DFT results

Formula, Symmetry, Functional, Result, observed
CsRbCaBr4, I4mm, DFT-HSE06, calculated electronic band gap 5.46 eV, -
Sc3Ag4Si4, Immm, DFT-r2SCAN, average volume of scandium atoms by Bader partitioning 12.0 Å³; average volume of silver atoms by Bader partitioning 19.3 Å³; average volume of silicon atoms by Bader partitioning 20.1 Å³, -
Y4SiPS2, P2/m, DFT-r2SCAN, real part ε_1 of the complex permittivity for 633 nm light 4.8; dielectric loss factor ε″ at 633 nm wavelength 7.9, -
CoPd4Pt5, P4/mmm, DFT-r2SCAN, cell volume per atom 14.7 A^3/atom, -
NiAs-type NiTe, P63/mmc, DFT-r2SCAN, bulk modulus 54 GPa, bulk modulus 103 GPa
RhSb2, Pnnm, DFT-r2SCAN, total DOS at the Fermi energy calculated with SOC 0.23 per eV per atom, -
Ca2AgSbS4, Fmm2, DFT-r2SCAN, r2SCAN gap without SOC 1.16 eV, -
La2Mg4NiPt, Amm2, DFT-r2SCAN, C_abs/V of a small sphere in water (400–700 nm) 18 μm²/μm³; C_abs/V of a small sphere in water (700–1350 nm) 5.4 μm²/μm³, -